DFT results

- bare tetragonal SrTiO3(001), TiO2-ended, ordered monolayer of the thiol C18H38S (R-SH → RS* + H*, R = octadecyl, H* on a surface anion): BEEF-vdW on rev-vdW-DF2 geometries (remark: not checked against measurements; a small difference, which magnifies errors; at one density or more, protons moved, so the layer isn't quite the equation's product) reaction energy per added molecule (on going from 3.30 to 4.95 per nm², negative if favourable) -2.0 eV
- uncovered (110) surface of TiO2 with the rutile structure, ordered monolayer of the carboxylic acid C3H6O2 (R-COOH → RCOO* + H*, R = ethyl, H* on a surface anion): rev-vdW-DF2 (remark: not checked against measurements; sensitive to the slab's thickness; a small difference, which magnifies errors; at one density or more, protons moved, so the layer isn't quite the equation's product) reaction energy per added molecule (on going from 2.61 to 3.49 per nm², negative if favourable) -1.4 eV
- (111) face of bare nickel, ordered monolayer of the carboxylic acid C12H24O2 (R-COOH → RCOO* + ½ H2, R = undecyl): optB88-vdW on rev-vdW-DF2 geometries (remark: not checked against measurements; a small difference, which magnifies errors) reaction energy per added molecule (on going from 3.85 to 4.81 per nm², negative if favourable) -2.4 eV, reaction energy per added molecule (on going from 4.81 to 5.50 per nm², negative if favourable) -1.9 eV
- OH-saturated 4H-SiC(0001), each outermost Si carrying one OH, ordered monolayer of the aminosilane C15H33NSi (O-H* + R-SiMe2(NMe2) → O-SiMe2R* + HNMe2, R = undec-10-enyl): optB88-vdW on rev-vdW-DF2 geometries (remark: not checked against measurements; on the hexagonally stacked one of this polytype's two terraces; a small difference, which magnifies errors; at one density or more, the reference surface relaxed to a lower form) reaction energy per added molecule (on going from 2.04 to 2.44 per nm², negative if favourable) -0.7 eV, reaction energy per added molecule (on going from 2.44 to 3.05 per nm², negative if favourable) -1.7 eV